* the gas-phase ligand exchange Ni(CH2CHCH2)Cp + GeH4 → NiHCp + GeH3CH2CHCH2: collision-limit rate theory on ωB97M-V//ωB97X-D3(BJ) (remark: not checked against measurements; no saddle was found, and the real rate may be far lower; needs a change of spin, so may be far slower; a second search found a slower path, over a saddle) log10 of an upper bound on the reaction probability per collision (100 °C, singlet path, high-pressure limit) -10.9, log10 of an upper bound on the reaction probability per collision (200 °C, singlet path, high-pressure limit) -7.8, log10 of an upper bound on the reaction probability per collision (300 °C, singlet path, high-pressure limit) -5.8, log10 of an upper bound on the reaction probability per collision (400 °C, singlet path, high-pressure limit) -4.4
* the gas-phase protolysis ZrF4 + H2O2 → Zr(OOH)F3 + HF: collision-limit rate theory on ωB97M-V//ωB97X-D3(BJ) (remark: this method missed its lab check on rates; no saddle was found, and the real rate may be far lower) upper bound on log10(reaction probability per collision) at 100 °C (high-pressure limit) -4.1, upper bound on log10(reaction probability per collision) at 200 °C (high-pressure limit) -3.2, upper bound on log10(reaction probability per collision) at 300 °C (high-pressure limit) -2.7, upper bound on log10(reaction probability per collision) at 400 °C (high-pressure limit) -2.3
* the gas-phase protolysis Mo(NH2)2Cl2 + NH3 → Mo(NH2)3Cl + HCl: collision-limit rate theory on ωB97M-V//ωB97X-D3(BJ) (remark: this method missed its lab check on rates; no saddle was found, and the real rate may be far lower; the pair may be trapped as a complex) upper bound on log10(reaction probability per collision) at 100 °C (high-pressure limit) -10.4, upper bound on log10(reaction probability per collision) at 200 °C (high-pressure limit) -8.2, upper bound on log10(reaction probability per collision) at 300 °C (high-pressure limit) -6.8, upper bound on log10(reaction probability per collision) at 400 °C (high-pressure limit) -5.8
* reaction of HfHF3 with H2 to form HfH2F2 and HF in the gas phase: collision-limit rate theory on ωB97M-V//ωB97X-D3(BJ) (remark: this method missed its lab check on rates; no saddle was found, and the real rate may be far lower) upper bound on log10(reaction probability per collision) at 100 °C (high-pressure limit) -29.7, upper bound on log10(reaction probability per collision) at 200 °C (high-pressure limit) -23.3, upper bound on log10(reaction probability per collision) at 300 °C (high-pressure limit) -19.1, upper bound on log10(reaction probability per collision) at 400 °C (high-pressure limit) -16.2